Simulation summary

Compound; Symmetry; System; Theory; Remark; Result
Ir2InB; Cmcm, #63; -0.5% uniaxial deformation along [010]; PBEsol; -; "strain energy per atom 0.283 meV atom⁻¹; uniaxial stress (+ tensile, − compressive) -1.300 GPa"
C6H16O4P2; P-1; at 4 GPa; HSE06+D3; -; computed smallest direct gap 5.396 eV
Cs2LiRhF6; Fm-3m, #225; -; AM05; -; computed band gap 1.73 eV
CoNiAl2; Fm-3m; -; PBEsol; -; cell volume per atom 11.5 A^3/atom
AcCuF6; R-3m, #166; -; HSE06; not the ground state; largest single-site spin moment (m_max) 1.223 Bohr magnetons
tetrataenite (FeNi); -; -; PBEsol; -; computed band gap 0.00 eV
Mn4Pt2CuAg; C222, #21; -; PBEsol+DMFT; -; "largest paramagnetic-state d-shell local moment at long times 3.683 Bohr magnetons; maximum equal-time d-shell moment 3.814 Bohr magnetons"
ordered Mg0.5Zn0.5Bi2Se4; R3m, #160; -; HSE06; -; "theoretical density 6.311 g/cm^3; mean distance to the closest neighbouring atom 2.724 Å; cell length a 8.407 Å; unit cell dimension c 20.08 Å; average distance from the Bi site to the atoms in its nearest-neighbour shell 2.900 Å"
ordered In0.5Ga1.5NAs; P3m1, #156; -; AM05; -; cell volume per atom 18.2 A^3/atom
W2TiMoSe8; P3m1; -; r2SCAN; -; computed band gap 0.00 eV
KSrSb; P4/nmm; -; r2SCAN; -; cell volume per atom 44.3 A^3/atom
CH6F6N3As; R-3m, #166; under an applied pressure of 6 GPa; PET-OMat-S+D3(BJ) (machine-learned potential); -; cell volume per atom 8.1 A^3/atom
In2AlN3; Cm, #8; -; HSE06@PBE; -; computed band gap 1.56 eV
InGa2TeSe2; P3m1, #156; biaxially strained by -2% in the (0001) plane; r2SCAN+D3(BJ); -; cell volume per atom 27.3 A^3/atom
Ba2Pd6GaAs; R-3m, #166; -; HSE06; -; cell volume per atom 22.1 A^3/atom
HfZr2Pt4Ge4; Immm, #71; -; BEEF-vdW; -; DOS within ~0.4 eV of EF 0.365 states/eV per atom